DFT results

Crystal & Space group & Case & Method & Remark & Result \\
\hline
amorphous SiO2 with 4.1 OH per nm² & - & reaction [CH3O3S]* + HfCl4 → Cl* + [CH3O3S]HfCl3 at a full inhibitor layer of methanesulfonic acid (bound by MeSO3H + OH* → CH3SO3* + H2O; 3.4 per nm²), less one molecule per cell,, 1.45 nm² cell & optB88-vdW//r2SCAN+rVV10 & not checked against measurements; one patch of a glass that a learned potential made; the slab has a lower form & reaction energy from the separated reactants to the adsorbed products -0.74 eV \\
gaseous GaMe3(OMe2)⁺ & - & doublet, cation of: (dimethyl ether)trimethylgallium & ωB97X-D3(BJ) & - & largest carbon–gallium–oxygen bond angle 106 ° \\
interstitial O in amorphous Ga2O3 & - & at a site where it rests at charge 0 as a peroxide ion, with O bonded to Ga at 1.97 Å, Ga at 2.01 Å, and O bonded to Ga at 1.88 Å, Ga at 2.12 Å & HISS & a learned potential made the glass; not checked against measurements, and a related check on crystals missed; one site in one model & transition level (0/2-) below Ec 2.33 eV; transition level (0/2-) above Ev 2.40 eV \\
bare RuAl(110) & - & surface Ru atom (bonded to H, 6 Al and 4 Ru; 0.1 Å above the adsorbate-free surface's top heavy atom) beside intact adsorbed Pt(MeCp)Me3, coverage 1.00 per nm² & r2SCAN ΔSCF on r2SCAN+rVV10 geometries & its lab check passed, but had no case like this; partly dissociated, with a bond stretched by over 18%; its calibration, in a metal, may not carry over; at best metastable, as a reacted form is lower & ruthenium 3d5/2 electron binding energy below the Fermi level after calibration against a single experimental peak 278.54 eV \\
β-silicon nitride & P6_3/m, hexagonal & bismuth substituting for silicon, charge -1, atom: N with 2 Si at 1.62 Å, 1.8 Å from the defect & PBEsol ΔSCF on r2SCAN geometries & such values missed their lab check & N 1s core-level shift relative to the same site in the perfect crystal -2.95 eV; N 1s core-level shift with respect to the site-averaged pristine bulk value -3.23 eV \\
H at the coincidence interface of Ir(111) with N-terminated TiN(111) & - & one solute atom per 1.02 nm², matched at 16:13 surface cells, rotated by 13.9°, TiN strained by 0.8% and 0.8% & DFT-PBEsol & the same calculation in r2SCAN missed its lab check; an idealized interface, with no sites tried inside the TiN & effect of solute on work of separation, per solute atom, Rice-Wang (positive = cohesion-enhancing, negative = embrittling), TiN-side fracture surface carrying the solute -1.19 eV \\
gaseous Al(OH)⁺ & - & doublet, cation of: hydroxoaluminium & ωB97X-D3(BJ) & - & harmonic frequency ω_1 (of 4 modes, lowest first) 163 cm-1; harmonic frequency ω_2 (of 4 modes, lowest first) 174 cm-1; harmonic frequency ω_3 (of 4 modes, lowest first) 1062 cm-1; harmonic frequency ω_4 (of 4 modes, lowest first) 3972 cm-1 \\
vanadium trialuminide & I4/mmm, tetragonal & V–vacancy pair on the Al sublattice, tetragonal D0_22-ordered, space group I4/mmm (No. 139) & RPBE & not checked against measurements; uses lower magnetic states in which it wasn't relaxed & association energy for Al vacancy and V on Al's site (energy released on pairing) 0.26 eV \\
gas-phase fragmentation of CHF2CF2CH2F⁺ to F⁺ and neutral CHF2CFCH2F & - & parent molecule: 1,1,2,2,3-pentafluoropropane & ωB97M-V//ωB97X-D3(BJ) & not checked against measurements & D(0 K) 11.26 eV \\
hexagonal lanthanum oxide & - & vacant lanthanum site, charge -2, spin 1/2, about Cs symmetry, nucleus: La with 7 O at 2.33 to 2.78 Å, 2.78 Å from the atom with the most spin & DD-PBE0 on HSE06 geometries & this charge is never the stable one; the state is in doubt & integrated spin magnetization in the atom's Voronoi volume -0.001 electrons \\
layered hexagonal phase of Ga0.75Sc0.25N with a lutetium cation fraction of 12.5%, constrained to stay flat & - & σ = 0, single SQS configuration, Ga30Sc12Lu6N48 & HSE06 on r2SCAN+rVV10 geometries & not checked against measurements & highest occupied level relative to that of the wurtzite phase, aligned at the anions 0.86 eV; conduction-band offset relative to the wurtzite phase, aligned at the anions -0.06 eV \\
reaction Ti(CH3CH(CH3)O)* → Ti* + CH3CH(CH3)O* on Si-terminated C49-TiSi2(021) (axes a < c < b) & - & - & harmonic transition-state theory on rev-vdW-DF2 & this method missed its lab check on barriers; the saddle has no imaginary mode on a rigid slab & log10 of the forward rate coefficient in s⁻¹ at 200 °C -4.7; log10 of the forward rate coefficient in s⁻¹ at 300 °C -1.8; log10 of the forward rate coefficient in s⁻¹ at 400 °C 0.2; log₁₀(k_−1/s⁻¹), reverse step, per site with θ = 1 for each reacting adsorbate, T = 300 °C 2.9 \\